| Crystal | Symmetry | Method | E_form [eV atom⁻¹] |
|---|---|---|---|
| tetragonal lanthanum fluoroselenide | - | r²SCAN | -3.34 |
| Si3 Sr2 Zn2 | Cmcm | r²SCAN | -0.36 |
| Co4 Nb1 Ru1 | F-43m | r²SCAN | -0.09 |
| In2 Na2 S6 Te1 | C2/m | r²SCAN | -0.77 |
| Pd8Ge2As | Immm | r²SCAN | -0.37 |
| La1 Pd3 Si1 | Imma | r²SCAN | -0.83 |
| C1 In1 Nb1 Ta1 | P-6m2 | r²SCAN | -0.50 |
| Ag1 Cl8 Mg2 Rb3 | P-3m1 | r2SCAN+rVV10 | -2.00 |